DFT results

- α-As2Se3, silicon interstitial defect: r2SCAN+rVV10 with HSE06 band edges (remark: a lower state may be missing) zero phonon line (electron capture at charge +2) 1.20 eV, relaxation energy (electron capture at charge +2) 0.39 eV, mean phonon energy (electron capture at charge +2) 18 meV, lower bound on the Huang Rhys factor (electron capture at charge +2) 22.3, classical barrier to nonradiative capture (electron capture at charge +2) 0.41 eV, emission width at 300 K (electron capture at charge +2) 0.34 eV
- zircon-type HfSiO4, zinc substitutional on silicon: DD-RSH-CAM zero phonon line (electron capture at charge -1) 5.99 eV, relaxation energy (electron capture at charge -1) 1.54 eV, mean phonon energy (electron capture at charge -1) 52 meV, lower bound on the Huang Rhys factor (electron capture at charge -1) 29.6, classical barrier to nonradiative capture (electron capture at charge -1) 3.22 eV, emission peak if radiative (electron capture at charge -1) 4.45 eV
- α-Al2O3 [R-3c], Ru on Al's site: DFT-HSE06 zero phonon line (hole capture at charge -1) 4.36 eV, relaxation energy (hole capture at charge -1) 1.07 eV, mean phonon energy (hole capture at charge -1) 91 meV, lower bound on the Huang Rhys factor (hole capture at charge -1) 11.8, classical barrier to nonradiative capture (hole capture at charge -1) 2.53 eV, emission peak if radiative (hole capture at charge -1) 3.29 eV
- zinc blende GeSi [F-43m, no. 216], rhenium substitutional on silicon: DFT-HSE06 zero phonon line (electron capture at charge 0) 0.68 eV
- Al7InN8 [Cm, no. 8], zinc substitutional on indium, ordered alloy: DFT-HSE06 (remark: a charge may not be stable; a lower state may be missing; not checked against measurements) zero phonon line (electron capture at charge 0) 3.70 eV, relaxation energy (electron capture at charge 0) 0.61 eV, mean phonon energy (electron capture at charge 0) 73 meV, lower bound on the Huang Rhys factor (electron capture at charge 0) 8.4, classical barrier to nonradiative capture (electron capture at charge 0) 3.87 eV, emission peak if radiative (electron capture at charge 0) 3.08 eV
- cubic AlP, nickel interstitial defect: r2SCAN with HSE06 band edges (remark: a lower state may be missing) zero phonon line (electron capture at charge +1) 1.53 eV, relaxation energy (electron capture at charge +1) 0.22 eV, mean phonon energy (electron capture at charge +1) 42 meV, lower bound on the Huang Rhys factor (electron capture at charge +1) 5.1, classical barrier to nonradiative capture (electron capture at charge +1) 1.99 eV, emission width at 300 K (electron capture at charge +1) 0.27 eV
- sinoite (Si2ON2), arsenic substitutional on oxygen: DFT-HSE06 (remark: not checked against measurements) zero phonon line (electron capture at charge 0) 3.42 eV, relaxation energy (electron capture at charge 0) 0.81 eV, mean phonon energy (electron capture at charge 0) 74 meV, classical barrier to nonradiative capture (electron capture at charge 0) 2.10 eV, emission peak if radiative (electron capture at charge 0) 2.61 eV, emission width at 300 K (electron capture at charge 0) 0.61 eV
- diamond cubic Si [Fd-3m, no. 227], hydrogen at a substitutional site: DD-RSH-CAM (remark: this method missed its lab check on levels) zero phonon line (hole capture at charge -1) 0.76 eV
- h-BN, vanadium substitutional on boron: DFT-HSE06 (remark: this method missed its lab check on levels) zero phonon line (electron capture at charge +1) 3.49 eV, relaxation energy (electron capture at charge +1) 0.45 eV, mean phonon energy (electron capture at charge +1) 140 meV, lower bound on the Huang Rhys factor (electron capture at charge +1) 3.2, classical barrier to nonradiative capture (electron capture at charge +1) 5.15 eV, emission peak if radiative (electron capture at charge +1) 3.04 eV
- diamond-cubic Ge [Fd-3m], interstitial Fe: r2SCAN with HSE06 band edges (remark: an unsure finite-size correction; a lower state may be missing; this method missed its lab check on levels) zero phonon line (hole capture at charge 0) 0.46 eV, relaxation energy (hole capture at charge 0) 0.12 eV, mean phonon energy (hole capture at charge 0) 20 meV, lower bound on the Huang Rhys factor (hole capture at charge 0) 5.8, classical barrier to nonradiative capture (hole capture at charge 0) 0.24 eV, emission width at 300 K (hole capture at charge 0) 0.19 eV
- zinc blende GaP [F-43m, no. 216], germanium substitutional on phosphorus: DD-RSH-CAM (remark: this method missed its lab check on levels) zero phonon line (electron capture at charge 0) 1.80 eV, relaxation energy (electron capture at charge 0) 0.25 eV, mean phonon energy (electron capture at charge 0) 32 meV, lower bound on the Huang Rhys factor (electron capture at charge 0) 7.7, classical barrier to nonradiative capture (electron capture at charge 0) 2.39 eV, emission peak if radiative (electron capture at charge 0) 1.55 eV
- cubic TiSrO3 [Pm-3m, no. 221], antimony substitutional on titanium: DD-RSH-CAM (remark: this method missed its lab check on levels) zero phonon line (hole capture at charge 0) 4.01 eV, relaxation energy (hole capture at charge 0) 0.99 eV, mean phonon energy (hole capture at charge 0) 96 meV, lower bound on the Huang Rhys factor (hole capture at charge 0) 10.2, classical barrier to nonradiative capture (hole capture at charge 0) 2.31 eV, emission peak if radiative (hole capture at charge 0) 3.02 eV
- C-type Y2O3, silver substitutional on yttrium, Wyckoff 8a site, 6-fold coordinated by O, mean neighbour distance 2.28 Å: DD-RSH-CAM zero phonon line (electron capture at charge -1) 3.91 eV, relaxation energy (electron capture at charge -1) 1.51 eV, mean phonon energy (electron capture at charge -1) 56 meV, lower bound on the Huang Rhys factor (electron capture at charge -1) 27.2, classical barrier to nonradiative capture (electron capture at charge -1) 0.95 eV, emission peak if radiative (electron capture at charge -1) 2.39 eV
- zinc-blende InP [F-43m], Rh on In's site: DD-RSH-CAM (remark: a charge may not be stable) zero phonon line (electron capture at charge +1) 0.84 eV
- Al3YN4 [Cm, no. 8], iron substitutional on aluminum, ordered alloy, Wyckoff position 2a, coordinated by 4 N at an average distance of 1.96 Å: r2SCAN with HSE06 band edges (remark: this method missed its lab check on levels) zero phonon line (hole capture at charge -1) 2.66 eV, relaxation energy (hole capture at charge -1) 0.97 eV, mean phonon energy (hole capture at charge -1) 42 meV, lower bound on the Huang Rhys factor (hole capture at charge -1) 23.0, classical barrier to nonradiative capture (hole capture at charge -1) 0.73 eV, emission width at 300 K (hole capture at charge -1) 0.58 eV
- trigonal Te [P3_121, no. 152], nitrogen interstitial defect: DD-RSH-CAM (remark: an unsure finite-size correction; a lower state may be missing; this method missed its lab check on levels) zero phonon line (electron capture at charge 0) 0.27 eV
- monoclinic HfO2 [P2_1/c, no. 14], lithium interstitial defect: DD-RSH-CAM (remark: a lower state may be missing; the carriers may be the host's own; this method missed its lab check on levels) zero phonon line (hole capture at charge 0) 6.21 eV, relaxation energy (hole capture at charge 0) 0.99 eV, mean phonon energy (hole capture at charge 0) 67 meV, lower bound on the Huang Rhys factor (hole capture at charge 0) 14.8, classical barrier to nonradiative capture (hole capture at charge 0) 6.86 eV, emission peak if radiative (hole capture at charge 0) 5.22 eV
- wurtzite BeO [P63mc], C on O's site: r2SCAN with HSE06 band edges zero phonon line (hole capture at charge -2) 5.15 eV, relaxation energy (hole capture at charge -2) 1.36 eV, mean phonon energy (hole capture at charge -2) 117 meV, lower bound on the Huang Rhys factor (hole capture at charge -2) 11.6, classical barrier to nonradiative capture (hole capture at charge -2) 2.66 eV, emission width at 300 K (hole capture at charge -2) 0.95 eV
- cristobalite-like GeSe2 [I-42d], As on Ge's site: r2SCAN+rVV10 with HSE06 band edges (remark: a charge may not be stable; this method missed its lab check on levels) zero phonon line (electron capture at charge 0) 1.24 eV, relaxation energy (electron capture at charge 0) 0.45 eV, mean phonon energy (electron capture at charge 0) 20 meV, lower bound on the Huang Rhys factor (electron capture at charge 0) 22.2, classical barrier to nonradiative capture (electron capture at charge 0) 0.34 eV, emission width at 300 K (electron capture at charge 0) 0.37 eV
- beta-Ga2O3 [C2/m], interstitial Cr: DFT-HSE06 (remark: a lower state may be missing; this method missed its lab check on levels) zero phonon line (electron capture at charge +4) 3.33 eV, relaxation energy (electron capture at charge +4) 1.04 eV, mean phonon energy (electron capture at charge +4) 87 meV, classical barrier to nonradiative capture (electron capture at charge +4) 1.26 eV, emission peak if radiative (electron capture at charge +4) 2.29 eV, emission width at 300 K (electron capture at charge +4) 0.73 eV
- zinc blende SiC, palladium substitutional on silicon: DD-RSH-CAM zero phonon line (electron capture at charge +1) 1.30 eV, relaxation energy (electron capture at charge +1) 0.29 eV, mean phonon energy (electron capture at charge +1) 85 meV, lower bound on the Huang Rhys factor (electron capture at charge +1) 3.4, classical barrier to nonradiative capture (electron capture at charge +1) 0.86 eV, emission peak if radiative (electron capture at charge +1) 1.00 eV
- WO3 [P21/c], C on O's site, on the 4e site with 2 W neighbours at a mean 1.97 Å: DD-RSH-CAM (remark: not converged with the cell's size; a lower state may be missing; an unsure finite-size correction) zero phonon line (hole capture at charge +5) 2.99 eV, relaxation energy (hole capture at charge +5) 0.60 eV, mean phonon energy (hole capture at charge +5) 76 meV, classical barrier to nonradiative capture (hole capture at charge +5) 2.42 eV, emission peak if radiative (hole capture at charge +5) 2.40 eV, emission width at 300 K (hole capture at charge +5) 0.53 eV
- alpha-Si3N4 [P31c], Zn on Si's site, on the 6c site with 4 N neighbours at a mean 1.73 Å: r2SCAN with HSE06 band edges + a polaron self-interaction correction (remark: a charge may not be stable) zero phonon line (electron capture at charge -1) 4.17 eV, relaxation energy (electron capture at charge -1) 0.77 eV, mean phonon energy (electron capture at charge -1) 96 meV, lower bound on the Huang Rhys factor (electron capture at charge -1) 8.0, classical barrier to nonradiative capture (electron capture at charge -1) 3.77 eV, emission width at 300 K (electron capture at charge -1) 0.65 eV
- α-quartz SiO2 [P3_221, no. 154], scandium substitutional on silicon: DFT-HSE06 (remark: not checked against measurements) zero phonon line (electron capture at charge 0) 6.35 eV, relaxation energy (electron capture at charge 0) 1.43 eV, mean phonon energy (electron capture at charge 0) 85 meV, lower bound on the Huang Rhys factor (electron capture at charge 0) 16.7, classical barrier to nonradiative capture (electron capture at charge 0) 4.24 eV, emission peak if radiative (electron capture at charge 0) 4.92 eV